First-principles data

compound, case, method, electronic density of states near the Fermi level (within about 0.2 eV) [states/eV per atom]
Al, "(0001)-oriented film, with a thickness of about 7 Å", BLYP, 0.391